First-principles data

When Al in place of one Si atom 5.1 Å below the Si-terminated C49-TiSi2(021) surface (axes a < c < b) is calculated with rev-vdW-DF2 (remark: the real surface would probably be partly covered by its own adatoms), the h_Al above the clean-surface top atomic plane is -5.09 Å, the Δr(Al) relative to the lattice site is 0.02 Å, the distance between Al and the closest Si atom is 2.54 Å, the distance between Al and the closest Ti atom is 2.70 Å, the atoms-in-molecules (AIM) charge of aluminum is 1.10 e and the maximum displacement of the host atoms is 0.07 Å.